Calculated properties

At the r²SCAN level, TaPd3 on diamond(001) shows an interfacial energy γ of 4.33 J m⁻².

At the r²SCAN level, a TiCu2Al/In2AsP(110) Schottky contact shows an interfacial energy γ of 0.73 J m⁻².

According to r²SCAN, LaPt5 on SiGe(110) has an interfacial energy γ of -0.23 J m⁻².

At the r²SCAN level, a Pt2Ge/AlAs(001) Schottky contact shows an interfacial energy γ of 0.10 J m⁻².